Simulation summary

With r²SCAN, we obtain for ScLuCsF$_7$ (Amm2) (remark: doubtful) a hole mass (harmonic mean over directions) of 4.971 m_e. Calculations on Ta$_2$AlScO$_8$ (Cmmm) with WC yield a mean electron mass of 1.02 m_e. With GGA-PBEsol, we obtain for ordered BaYAgSe$_{0.5}$S$_{2.5}$ (Cm) a mean electron mass of 0.43 m_e. With LDA, we obtain for CdZnGeSe$_4$ (I-4) a bulk modulus of 39 GPa. Calculations on AlRh$_4$Mg$_2$Si (P4/mmm) with r²SCAN yield a volume of 13.4 Å³/atom. With PET-OMat-S (machine-learned potential), we obtain for Al$_3$IrNiPt (P4mm) a highest zone-centre vibration of the computed cell of 378.5 cm⁻¹. Calculations on TiSiC$_2$ (R3m) with GGA-PBEsol yield a theoretical band gap of 1.23 eV. Calculations on AlPdSb (F-43m) (at the lattice parameters of NiAlSb) with GGA-PBEsol (remark: without LO-TO splitting) yield a top optical phonon of 281 cm-1. With PBEsol on HSE06 bands with spin–orbit coupling, we obtain for ordered Ga$_{0.5}$Al$_{0.5}$N (Pmmn) (biaxially strained by -2% in the (100) plane) an electron mobility at 300 K (mean over directions) of 575.9 cm²/(V s), an electron mobility at 300 K (in the strained plane, on average) of 554.6 cm²/(V s), an electron mobility at 300 K (normal to the strained plane) of 618.7 cm²/(V s), a hole mobility at 300 K (mean over directions) of 76.67 cm²/(V s), a hole mobility at 300 K (in the strained plane, on average) of 105.5 cm²/(V s) and a hole mobility at 300 K (normal to the strained plane) of 18.91 cm²/(V s). Experimentally, Ga0.5Al0.5N (alloy, P63mc) has an electron mobility of 74 cm²/(V s) (film, 4.4e+18 carriers per cm³, n-type, Si-In co-doped). Experimentally, Ga0.5Al0.5N (alloy, wurtzite, P63mc) has a hole mobility of 2.7 cm²/(V s) (film, 2.2e+17 carriers per cm³, p-type, Mg-doped, on AlN/sapphire template). With PET-OMat-S (machine-learned potential), we obtain for In$_3$CuNi$_2$ (P-3m1) a bulk modulus of 102 GPa. Calculations on ZnMgRbBO$_3$Br$_2$ (R3) with SevenNet-l3i5 (machine-learned potential) (remark: without LO-TO splitting) yield a top optical phonon of 1204 cm-1. Calculations on Cs2Na3LiAsP (Pm) with GGA-PBEsol yield a volume of 30.4 Å³/atom. Calculations on PtTe$_2$ (P-3m1) with PET-OMAD-S (machine-learned potential) yield an elastic constant C44 of 20.71 GPa, a highest zone-centre vibration of the computed cell of 171.4 cm⁻¹, a Poisson's ratio (Hill average) of 0.333, a longitudinal speed of sound in a polycrystal of 3.041 km/s, a transverse speed of sound in a polycrystal of 1.524 km/s and an elastic Debye temperature of 175.3 K. With HSE, we obtain for AlVNb (Imma) (remark: doubtful: it includes the strain energy of another functional's geometry) an energy of formation of -0.27 eV/atom. With r²SCAN, we obtain for WTa$_5$CN$_5$ (P3m1) an energy of formation of -0.99 eV/atom. With HSE, we obtain for zinc-blende GaN (F-43m) a theoretical band gap of 3.00 eV. Measurements on it find a band gap of 3.3 eV (zincblende, 0 K, direct).